ScZrInGa [P4mm] by PBEsol -> density of states within about 0.2 eV of the Fermi level 0.938 states/eV per atom, shear modulus (Hill average) 48.61 GPa, Young's modulus (Hill average) 124.2 GPa, elastic constant C11 144.6 GPa, elastic constant C12 56.63 GPa, elastic constant C13 73.41 GPa
Ti5MoZn4 (110) surface [P4/mmm], film thickness 8.9 Å by HISS -> density of states within about 0.2 eV of the Fermi level 0.573 states/eV per atom
Ca5Ag4Zn (110) surface [P4/mmm], film thickness 5.2 Å by PBEsol (remark: doubtful) -> density of states within about 0.2 eV of the Fermi level 0.819 states/eV per atom
Ca3Pd2Ag [P4/mmm] by PBEsol -> density of states within about 0.2 eV of the Fermi level 0.379 states/eV per atom
YGaGe (11-20) surface [P3m1], film thickness 8.2 Å by PBEsol -> density of states within about 0.2 eV of the Fermi level 0.429 states/eV per atom
Mg4RhPd2Au [R-3m] by r²SCAN -> density of states within about 0.2 eV of the Fermi level 0.396 states/eV per atom
Y2Zn2Al (100) surface [P4/mbm], film thickness 13.8 Å by HSE12 -> density of states within about 0.2 eV of the Fermi level 0.596 states/eV per atom
FePt2 [P63/mmc], (10-10) surface, 14.9 Å film by r²SCAN -> density of states within about 0.2 eV of the Fermi level 0.565 states/eV per atom, spin polarisation near the Fermi level -39.26 %, largest spin moment on one atom 3.537 μB
Co2NiCu (11-20) surface [R3m], film thickness 7.4 Å by r²SCAN -> density of states within about 0.2 eV of the Fermi level 0.751 states/eV per atom, spin polarisation near the Fermi level -59.55 %, largest spin moment on one atom 2.077 μB
Sc4AuSe3 (010) surface [P2/c], film thickness 7.7 Å by HLE17 -> density of states within about 0.2 eV of the Fermi level 1.141 states/eV per atom
HfSbTe4 [C2/m], sheet, 2 layers by r2SCAN+rVV10 -> density of states within about 0.2 eV of the Fermi level 0.365 states/eV per atom
Sr2RhGa6, (10-10) surface slab, thickness: approx. 10 Å, indexing: ordered cell, substitution: Sn for outermost Ga by EV93 -> density of states within about 0.2 eV of the Fermi level 0.403 states/eV per atom